| Crystal | Symmetry | Case | Functional | Result |
|---|---|---|---|---|
| IrGe4 | P3121 | Mg_Ir, substituted fraction x = 1/6 | r2SCAN meta-GGA | lattice constant a 6.263 Å; lattice constant c 7.967 Å; mean distance from the doped site to its 8 nearest neighbours 2.760 Å; change in volume per atom 2.702 % |
| ordered Cd0.5Zn0.5S0.5Se0.5 | Pmn21 | As_Se, substituted fraction x = 1/8 | r2SCAN meta-GGA | lattice constant a 4.041 Å; lattice constant b 7.090 Å; lattice constant c 6.689 Å; mean distance from the doped site to its 4 nearest neighbours 2.458 Å; change in volume per atom -0.131 % |
| Mo3Ta5 | I4mm | - | r2SCAN meta-GGA | lattice constant a 6.441 Å; lattice constant c 26.24 Å |
| TaMo4CN4 | P3m1 | P substituting for C, 1 in 4 | r2SCAN meta-GGA | lattice constant a 2.913 Å; lattice constant c 14.26 Å; mean distance from the doped site to its 6 nearest neighbours 2.300 Å; change in volume per atom 2.111 % |
| ordered AgAlS1.5Se0.5 | C2 | Na_Ag, substituted fraction x = 1/8 | r2SCAN meta-GGA | lattice constant a 11.87 Å; lattice constant b 5.793 Å; lattice constant c 5.897 Å; mean distance from the doped site to its 4 nearest neighbours 2.674 Å; change in volume per atom 0.818 % |
| CuNiSr2Sb2 | P-6m2 | - | r2SCAN meta-GGA | lattice constant a 4.398 Å; lattice constant c 9.222 Å |
| Pd7GaAs2 | I4/mmm | - | r2SCAN meta-GGA | lattice constant a 3.972 Å; lattice constant c 20.11 Å |
| BiNbO4 | C2/c | Mo substituting for Nb, 1 in 4 | r2SCAN meta-GGA | lattice constant a 7.161 Å; lattice constant b 11.26 Å; lattice constant c 5.073 Å; mean distance from the doped site to its 4 nearest neighbours 1.873 Å; change in volume per atom 0.027 % |